Calculated properties

* tetragonal Zr$_2$Ir (I4/mcm), (301) slab: r2SCAN vacuum work function 3.64 eV
* AlTi4N3 (P63/mmc), (10-12) surface: r2SCAN vacuum work function 3.34 eV
* Ta5WCrC5 (tantalum tungsten chromium carbide) (P4/nmm, #129), (1 1 0) surface: r2SCAN vacuum work function 3.99 eV
* hexagonal Pt$_3$B (P6$_3$22), (10$\bar{1}$1) slab: r2SCAN vacuum work function 5.39 eV
* HfRh (Cmcm), (010) surface: r2SCAN vacuum work function 4.06 eV
* orthorhombic Hf$_2$Se$_3$ (Fddd), (100) slab: r2SCAN vacuum work function 3.78 eV
* V4Au2C3 (P-3m1), (0001) surface: r2SCAN vacuum work function 4.58 eV
* tetragonal CoNiSi$_4$ (P4/mmm), (101) slab, non-spin-polarized: r2SCAN vacuum work function 5.00 eV